Simulation summary

r²SCAN on HSE06 geometries run on rock salt magnesium oxide, gallium substituting for magnesium complexed with sodium substituting for magnesium, charge -1, spin 1/2, about C2v symmetry, nucleus: O with 4 Mg at 2.02 to 2.12 Å, 1 Ga at 2.09 Å and 1 Na at 2.23 Å, 2.09 Å from the atom with the most spin, mean of 2 alike (remark: this charge is never the stable one) finished: ¹⁷O NQCC = -2.38 MHz, spin density integrated over the atom's Voronoi cell = 0.071 electrons
r²SCAN+rVV10 run on GeS2 in the amorphous state, reaction Ge-S + HBr → Ge-Br + H-S of one molecule with one Ge-S bond, one typical site, d(Ge–S) = 2.27 Å, ∠Ge–S–Ge = 82°, attacked Ge coordination 4 S, leaving S coordination 2 Ge, molecule not yet present (remark: a learned potential made the glass) finished: partial charge of the attacked germanium from Bader analysis = 1.38 e, AIM charge on the departing sulfur atom = -0.74 e
r²SCAN+rVV10 run on perovskite SrHfO3 with 1 Mg for Hf and 1 W for Hf in 8 formula units, lowest arrangement found, stress-free, space group P-1 (remark: not checked against measurements) finished: O weight at the valence band maximum (VBM) = 0.93, Sr weight at the valence band maximum (VBM) = 0.05, W contribution to the conduction band minimum = 0.63, O contribution to the conduction band minimum = 0.21, Hf contribution to the conduction band minimum = 0.15
r²SCAN ΔSCF run on m-zirconia, magnesium substituting for zirconium complexed with yttrium substituting for zirconium, charge -1, atom: O with 1 O at 1.49 Å, 1 Mg at 2.07 Å, 1 Zr at 2.23 Å and 1 Y at 2.86 Å, 2.1 Å from the defect (remark: such values missed their lab check) finished: O 1s core-level shift relative to the same site in the perfect crystal = 2.10 eV, O 1s core-level shift with respect to the site-averaged pristine bulk value = 1.87 eV, initial-state contribution to the O 1s core-level shift relative to the same site in the perfect crystal = 1.81 eV, screening contribution to the O 1s binding-energy shift with respect to the corresponding site in the pristine crystal = 0.29 eV
r2SCAN run on cadmium telluride [F-43m], isotropic in-plane tensile strain, (111) orientation, out-of-plane lattice spacing optimized finished: minimum acoustic tensor eigenvalue ρv² under 10% biaxial strain = 6.6 GPa, minimum acoustic tensor eigenvalue ρv² under 14% biaxial strain = 3.0 GPa
transition-state theory on RPBE with PBEsol's prefactor run on isolated Zn adatom at the B-type step (triangular microfacet) on Ti(0001) (remark: the same calculation in r2SCAN+rVV10 missed its lab check on barriers) finished: jump rate per path parallel to the step at its foot, 25 °C = 1.8e+07 s⁻¹, jump rate per path parallel to the step at its foot, 100 °C = 1.9e+08 s⁻¹, jump rate per path parallel to the step at its foot, 250 °C = 2.7e+09 s⁻¹, jump rate per path parallel to the step at its foot, 400 °C = 1.2e+10 s⁻¹
HSE06 run on boron nitride [F-43m], molybdenum interstitial defect, at the energy minimum of the migration path (remark: a rival form or path lies close; not checked against measurements) finished: lowest principal value of the elastic dipole tensor for q = +2, EF = E_VBM (positive = expansive) = 25.6 eV, intermediate principal component of the defect elastic dipole in charge state +2, Fermi energy at the valence-band maximum, positive for a defect that expands the host = 41.4 eV, P1 in the +2 charge state for EF = Ev (elastic dipole principal values ordered P1 ≥ P2 ≥ P3, positive for dilatation of the crystal) = 114.4 eV
LAK on r²SCAN geometries run on amorphous InGaZnO_x (In/Ga/Zn molar ratio 2/3/1), O atom (bonded to 2 In and 2 Ga; 3.49 Å from the defect) at an O vacancy holding one H (charge +1; as H on metal; the missing O was bonded to 1 In, 1 Ga and 2 Zn; nearest metals Zn at 1.9 Å, Zn at 2.0 Å, Ga at 2.1 Å, In at 2.4 Å and In at 3.3 Å) (remark: such values missed their lab check; a learned potential made the glass) finished: ¹⁷O quadrupolar coupling constant C_Q = 2.90 MHz
r²SCAN+rVV10 run on bare NiSi(010), in the setting Pnma, whose b is the shortest axis, C atom (bonded to O and Co, and to Si of the surface) of intact adsorbed dicobalt hexacarbonyl tert-butylacetylene, coverage 0.44 per nm² (remark: the thin slab distorts; the surface is metastable, as it has a lower form; partly dissociated, with a bond stretched by over 18%; a bond of the surface opens) finished: C–O bond length = 1.19 Å, C–Co bond length = 1.89 Å, distance from adsorbate C to the bonded surface Si atom = 2.03 Å, vertical distance above the highest heavy atom of the adsorbate-free surface = 2.0 Å
DD-r²SCAN run on alpha-quartz silica, silicon vacancy complexed with a hydrogen interstitial defect, N↑ − N↓ equivalent to 2 μB at q = +1 and 1 μB at q = 0 (remark: such values missed their lab check) finished: vertical photoluminescence energy for electron capture at charge +1 = 2.02 eV, vertical photoionisation energy for electron release from charge state 0 = 9.44 eV, vertical transition energy for radiative hole capture, initial charge state 0 = 1.14 eV, vertical hole photoionization energy of the defect in charge state +1 = 8.56 eV
r²SCAN on HSE06 geometries run on theta-alumina [C2/m], magnesium substituting for aluminum, charge +1, spin 1, on the Al site with 6 O at a mean 1.93 Å, about Cs symmetry, nucleus: Al with 6 O at 1.87 to 1.97 Å, 1.97 Å from the atom with the most spin, mean of 2 alike (remark: the isotropic part lacks core polarization) finished: isotropic hyperfine parameter a for ²⁷Al = -6.98 MHz, ²⁷Al anisotropic hyperfine constant b (A∥ = a + 2b) = 0.38 MHz
r²SCAN+rVV10 run on H-terminated Si(100)-(2×1) (one H per dimer atom), band of the rock of CH2 bonded to two C (mixed with the rock of CH3 bonded to C; one mode per cell) at the reacting site after the step Si-H* + Ru(EtCp)(dmpd) → Si-Ru(EtCp)* + Hdmpd (dmpd = 2,4-dimethylpentadienyl), computational cell 1.2 nm² in area (remark: the product may have lower forms) finished: harmonic wavenumber = 784 cm^-1, harmonic band position after H → D exchange = 595 cm^-1